DFT results

| Crystal | Space group | System | Functional | Result |
|---|---|---|---|---|
| Mo3N2 | Immm, No. 71 | - | DFT-r2SCAN | net spin moment 0.0 μB/atom |
| Al3NZr5 | P63/mcm, No. 193 | B_i | DFT-r2SCAN | excess volume of the cell with one added B atom over the pristine cell 6.4 Å3; net spin moment change of the simulation cell after inserting one boron atom 0.00 μ_B |